- In4Pb3GeTe4 (Pm): rVV10 cell volume per atom 37.9 A^3/atom
- Mo3CoNi2Si3 (Imm2), (100) surface, 5.5 Å film: HSE06 hybrid DFT workfunction 4.68 eV
- Ge₂TeS₂ (Cc), Sn_Ge (4-fold site), on 1 of 12 sublattice sites: DFT (PBEsol) substitution energy -0.10 eV
- Y₂AuZn (P4/mmm), neutral V_Au, 32-site supercell: MS-PBEl density of states N(E) averaged over approximately E_F ± 0.4 eV 0.687 states/eV per atom
- Mg₂HfSnO₆ (R3), neutral V_Mg (site 2 of 2), 40-site supercell: rev-vdW-DF2 total spin moment m_s of the cell 2 μB, highest spin magnetic moment among all atomic sites 0.261 μB
- BaPt₂Ga₂ (P4/nmm): DFT (PBEsol) density of states N(E) averaged over approximately E_F ± 0.2 eV 0.567 states/eV per atom
- TiCoSi₄ (R3̄m), Ge_Si (6-fold site), on 1 of 16 sublattice sites: HSE06 hybrid DFT density of states N(E) averaged over approximately E_F ± 0.4 eV 0.237 states/eV per atom
- YAu₂Ga₂ (P4/nmm), (100) surface plane, 10.6 Å thin film: HSE06 hybrid DFT workfunction 4.44 eV